LuCo(CO$_{3}$)$_{2}$ in R-3; r2SCAN+U; distance between the nearest carbon and oxygen atoms 1.29 Å; distance between the nearest lutetium and oxygen atoms 2.23 Å; distance between the nearest cobalt and oxygen atoms 2.25 Å
Mn$_{9}$S$_{8}$ in Fm-3m; r²SCAN; maximum sphere-projected spin moment 4.42 Bohr magnetons
Mg3TiAu4 in Pmmm; r²SCAN; average atomic basin volume of magnesium from Bader analysis 5.7 Å3; average atomic basin volume of titanium from Bader analysis 10.7 Å3; average atomic basin volume of gold from Bader analysis 27.8 Å3
K$_{2}$HfSeS$_{2}$ in Cmcm; r2SCAN + SOC; bandgap (r2SCAN, SOC included) 1.87 eV
Be$_{2}$SnSiAs$_{4}$ in I-4; r²SCAN; 5s orbital population per Sn atom (occupied states) 1.3; mean energy of the filled tin 5s states measured from the valence band edge -7.82 eV; 5p orbital population per Sn atom (occupied states) 2.2; 3p orbital population per Si atom (occupied states) 2.4; 4s orbital population per As atom (occupied states) 1.4; mean energy of the filled arsenic 4s states measured from the valence band edge -11.14 eV
(NH$_{4}$)$_{2}$CuCl$_{4}$·2H$_{2}$O in P4$_{2}$/mnm; r2SCAN+rVV10; m$_{e}$* 24.00 m_0
La2Se3 in P21/m; r2SCAN+rVV10 shifted to the HSE06 gap; RI (long-wavelength limit) 2.65; optical permittivity ε$_{opt}$ 7.04; 589 nm refractive index 2.95; zero-frequency electronic birefringence Δn(0) 0.060; birefringence Δn at 589 nm 0.049; photon energy at which the direct absorption coefficient reaches 1 μm⁻¹ 1.97 eV
Ta$_{2}$Co$_{12}$P$_{7}$ in P-6; r²SCAN; resistivity–mean free path product along the worst axis 69.7 ×10⁻¹⁶ Ω m²; degree of spin polarization of the current 77 %
Sc$_{4}$RhCu$_{2}$Ag in R-3m; r²SCAN; density of states at the Fermi energy 0.71 per eV per atom
Mg$_{2}$IrIn in P6$_{3}$/mmc; r²SCAN; average atomic basin volume of magnesium from Bader analysis 6.7 Å3; average atomic basin volume of iridium from Bader analysis 39.4 Å3; average atomic basin volume of indium from Bader analysis 23.9 Å3
Sc$_{5}$MgP$_{6}$ in C2/m; r²SCAN; avg. Bader charge (Sc) 1.72 e; avg. Bader charge (Mg) 1.68 e; avg. Bader charge (P) -1.71 e
monoclinic Ca₂RuF₈ in C2/m; r²SCAN; maximum sphere-projected spin moment 1.13 Bohr magnetons
Tl$_{2}$CdZnF$_{6}$ in P4/mmm; r²SCAN; 3d orbital population per Zn atom (occupied states) 10; mean energy of the filled zinc 3d states measured from the valence band edge -3.62 eV; 2p orbital population per F atom (occupied states) 5.7; mean energy of the filled fluorine 2p states measured from the valence band edge -2.61 eV
Y$_{2}$Ag$_{6}$Al in P-3m1; r²SCAN; E$_{form}$ -0.23 eV/atom
CaLaIr$_{2}$Ga in Imm2; r²SCAN; average interband contribution to Im(ε) in the 800–2500 nm range 30
Ti10Sb6P in P-31m; r²SCAN; ħω_p 1.98 eV; rms band velocity at the Fermi level 2.12 ×10⁵ m/s; electrical resistivity times electron MFP 28.9 ×10⁻¹⁶ Ω m²; ω$_{p}$,min 1.96 eV; ħω_p (max) 2.02 eV; ρλ product along the best axis 27.5 ×10⁻¹⁶ Ω m²
Ba$_{5}$Sb$_{2}$O$_{9}$(O$_{2}$) in C2/c; HSE; calculated E$_{g}$^dir 4.60 eV; calculated energy gap including spin-orbit interaction 4.60 eV; calculated minimum direct band gap with spin-orbit coupling 4.60 eV
KMnNpO$_{6}$ in P312; r2SCAN+U; avg. Bader charge (K) 0.90 e; avg. Bader charge (Mn) 1.98 e; avg. Bader charge (Np) 2.92 e; avg. Bader charge (O) -0.97 e
Y$_{6}$Rh$_{2}$AsTe$_{3}$ in C2/m; r2SCAN+rVV10; lightness in the CIE L*a*b* color space 69; CIELAB a* -2; b* -2; C* 3
SrY$_{4}$Al$_{5}$ in P4/mmm; r²SCAN; bulk modulus B$_{0}$ 56 GPa
GaSbTe$_{2}$ in R-3m; r2SCAN+rVV10; optical absorption per unit volume of a small spherical particle in water between 400 and 700 nm 7.5 μm²/μm³; optical absorption per unit volume of a small spherical particle in water between 700 and 1350 nm 1.5 μm²/μm³
Co$_{2}$Zn in I4/mmm; r²SCAN; mean atomic volume 11.7 Å³/atom
C$_{24}$H$_{18}$N$_{4}$O$_{6}$PdS$_{2}$ in P-1; r2SCAN+rVV10; energy separation between the two highest valence bands 0.19 eV
InSb$_{2}$Se in R3m; r2SCAN+rVV10; imaginary part of the interband dielectric function at 3 eV 16; imaginary part of the interband dielectric function at 5 eV 5.5